First-principles data

Q: What does HISS give for tetragonal Ni2Pd2CoFe5 [P4/mmm, No. 123] (+2% (001) biaxial strain)?
A: The theoretical band gap is 0.0 eV.